Simulation summary

HSE06 predicts that V_O defect in the interface region of a-Al₂O₃ on a-InGaZnO₄ (a-Al₂O₃ side, 3.2 Å from interface 1, site with 4 Al nearest neighbors) (remark: one site in one model; one charge is only metastable; this method missed its lab check) has a transition level above valence band of amorphous InGaZnO4 (+1/0) of 3.45 eV, a transition level below conduction band of amorphous InGaZnO4 (+1/0) of -0.82 eV, a transition level above valence band of amorphous Al2O3 (+1/0) of 3.17 eV and a transition level below conduction band of amorphous Al2O3 (+1/0) of 2.27 eV.
r²SCAN gives V_O–2H complex near the interface of a-SiO₂ on a-InGaZnO₄ (a-SiO₂ side of interface 1, d = 5.6 Å) (remark: one site in one model; one charge is only metastable; the same calculation in HSE06 missed its lab check) a transition level above valence band of amorphous InGaZnO4 (+2/0) of 2.79 eV.